Simulation summary

Compound	Symmetry	Functional	Density of states within about 0.4 eV of the Fermi level [states/eV per atom]	Energy of mixing from Fe2SnGe and Fe2SnSi in the Fm-3m structure [meV/atom]
Fe6Sn3SiGe2	Immm	DFT (LDA)	0.751	3.842